DFT results

* an O dangling bond (backed by one Si) with added CH3 near the interface of SiO2 on Si0.75Ge0.25(001) strained to Si, 5.4 Å into the amorphous SiO2 from interface 1: HSE06 hybrid DFT (remark: one site in one model; shallow levels aren't counted; a lower structure may be missing) stable charge across the gap of Si0.75Ge0.25 0.00 e